[r2SCAN+rVV10] Ga5AlN6 (R3), -1.6% biaxial strain in the (0001) plane: V/N = 11 Å³ per atom
[DFT-r2SCAN] TiNb5CN5 (P3m1), at 8 GPa: V/N = 10 Å³ per atom